Crystal, System, Theory, Result
4H-SiC, "point defect Ge_C, 4H phase, neutral defect on the C h site", GGA-PBEsol, separation between the germanium atom and each of its 3 nearest silicon atoms 2.16 Å; Ge–Si stretching force constant for the 3 nearest Si neighbors 17.5 eV/Å²; separation between germanium and its 4th closest neighboring silicon atom 2.19 Å; bond-stretching force constant k between Ge and its 4th closest Si atom 15.7 eV/Å²
Si, "point defect Ge_Si, neutral charge state", GGA-PBEsol, separation between the germanium atom and each of its 4 nearest silicon atoms 2.39 Å; Ge–Si stretching force constant for the 4 nearest Si neighbors 7.6 eV/Å²